First-principles data

Q: What does r²SCAN molecular dynamics give for one impact of a neutral 50 eV Ar atom on amorphous SiO2 (1.4 free OH nm⁻²) (at 30° polar incidence onto a 0 K slab, trajectory passing 1.65 Å from O 0.6 Å below the top and 1.90 Å from Si 1.2 Å below the top, depths measured from the host's highest atom, positive downward, negative above) (remark: one trajectory, not a mean; a learned potential made the glass)?
A: The projectile kinetic energy E_k at time 26.7 fs is 43.92 eV, the projectile kinetic energy E_k at time 31.2 fs is 44.03 eV, the projectile kinetic energy E_k at time 53.6 fs is 34.54 eV, the projectile kinetic energy E_k at time 60.5 fs is 15.51 eV, the projectile kinetic energy E_k at time 96.5 fs is 1.05 eV and the projectile kinetic energy E_k at time 240.5 fs is 1.73 eV.